Q: What does r2SCAN+rVV10 give for Y2ZrSb3 (space group I4/mmm, #139)?
A: The nearest neighbours (Zr–Sb) is 2.94 Å and the nearest neighbours (Y–Sb) is 3.03 Å.

Task: estimate the r²SCAN result for CdNiIO6 (space group P-31c, #163).
Answer: quadrupole coupling size (O) 8.59 MHz and highest NQR line (O) 2.35 MHz

Task: estimate the r²SCAN result for KPdF6 (space group R-3m, #166).
Answer: shear modulus 11.3 GPa, Young's modulus 29.4 GPa, Poisson ratio 0.30, density 3.72 g/cm³, hydrostatic bulk modulus 25.0 GPa and universal anisotropy index 0.92

Task: estimate the r²SCAN result for La2Ni4AgP3 (space group P-4m2, #115).
Answer: states at the Fermi level per eV per atom of its element (La 5d) 0.44, states at the Fermi level per eV per atom of its element (La 4f) 0.082, states at the Fermi level per eV per atom of its element (Ni 3d) 0.62, states at the Fermi level per eV per atom of its element (Ag 4d) 0.056 and states at the Fermi level per eV per atom of its element (P 3p) 0.32

Q: What does r²SCAN give for Pd3Ga2Al8 (space group Cmmm, #65)?
A: The nearest neighbours (Ga–Al) is 2.55 Å and the nearest neighbours (Pd–Al) is 2.55 Å.

Task: estimate the r2SCAN+rVV10 result for PbMgSn2Br8 (space group P2/m).
Answer: mean Bader charge (Pb) 1.22 e, mean Bader charge (Mg) 1.72 e, mean Bader charge (Sn) 1.22 e and mean Bader charge (Br) -0.67 e

Task: estimate the r²SCAN result for Ag3OF (space group P2_1/c, #14).
Answer: calculated band gap 0.30 eV

Q: What does r²SCAN give for HfZrNiP (space group P2_1/m, #11)?
A: The bulk modulus is 169 GPa.

Task: estimate the r²SCAN result for La2MnPt4Sb3 (space group P-4m2).
Answer: states at the Fermi level 0.42 per eV per atom

Task: estimate the r²SCAN result for NiInHfS3 (space group P-1, #2).
Answer: volume 20.6 Å³/atom

Q: What does r²SCAN give for RbCuRuF6 (space group C2/c, #15)?
A: The electrons per atom (filled shells, Rb 4p) is 6.0, the band centre from the valence band top (filled shells, Rb 4p) is -10.75 eV, the electrons per atom (filled shells, Cu 3d) is 9.2, the band centre from the valence band top (filled shells, Cu 3d) is -2.64 eV, the electrons per atom (filled shells, Ru 4d) is 6.0 and the band centre from the valence band top (filled shells, Ru 4d) is -2.61 eV.

Task: estimate the r²SCAN result for SrNiZn2 (space group Cmcm).
Answer: electrons per atom (filled shells, Ni 3d) 9.2, band centre from the Fermi level (filled shells, Ni 3d) -1.62 eV, electrons per atom (filled shells, Zn 3d) 10 and band centre from the Fermi level (filled shells, Zn 3d) -7.34 eV